Simulation summary

According to r2SCAN meta-GGA, Ti12Ga3Sn (Pmmm) has an electric field gradient V_zz at Sn of 2.10 ×10²¹ V/m² and an electric field gradient asymmetry η at the tin nucleus of 0.10.
According to r²SCAN+U, LiFePO4 (#62) has an electric field gradient V_zz at P of -1.68 ×10²¹ V/m² and an electric field gradient asymmetry η at the phosphorus nucleus of 0.59.
At the r2SCAN meta-GGA level, BaCa3Al8 (#156) shows an electric field gradient V_zz at Ba of 0.78 ×10²¹ V/m², an electric field gradient asymmetry η at the barium nucleus of 0.00, a Ba NQCC (absolute value) of 4.47 MHz and a Ba NQR frequency ν_NQR (highest line) of 2.24 MHz.
According to r²SCAN+U, Nd2Cu(SO4)2(TeO3)2 (P-1) has an electric field gradient V_zz at S of 2.13 ×10²¹ V/m², an electric field gradient asymmetry η at the sulfur nucleus of 0.88, a S NQCC (absolute value) of 3.58 MHz and a S NQR frequency ν_NQR (highest line) of 2.01 MHz.
According to r2SCAN meta-GGA, Zr2Co (Cmcm) has an electric field gradient V_zz at Co of 7.25 ×10²¹ V/m², an electric field gradient asymmetry η at the cobalt nucleus of 0.62, a Co NQCC (absolute value) of 73.7 MHz and a Co NQR frequency ν_NQR (highest line) of 15.1 MHz.
According to r2SCAN meta-GGA, Ba2Ni3Ga5 (#72) has an electric field gradient V_zz at Ba of -5.47 ×10²¹ V/m², an electric field gradient asymmetry η at the barium nucleus of 0.41, a Ba NQCC (absolute value) of 31.2 MHz and a Ba NQR frequency ν_NQR (highest line) of 16.0 MHz.
At the r2SCAN meta-GGA level, Sr5Rh2Ag (I4/mcm) shows an electric field gradient V_zz at Rh of -2.26 ×10²¹ V/m², an electric field gradient asymmetry η at the rhodium nucleus of 0.37, an electric field gradient V_zz at Ag of -1.64 ×10²¹ V/m² and an electric field gradient asymmetry η at the silver nucleus of 0.00.
According to r²SCAN+rVV10, Y4BiPTe2 (#10) has an electric field gradient V_zz at Bi of 2.69 ×10²¹ V/m², an electric field gradient asymmetry η at the bismuth nucleus of 0.34, a Bi NQCC (absolute value) of 27.4 MHz, a Bi NQR frequency ν_NQR (highest line) of 4.53 MHz, an electric field gradient V_zz at P of -0.59 ×10²¹ V/m² and an electric field gradient asymmetry η at the phosphorus nucleus of 0.29.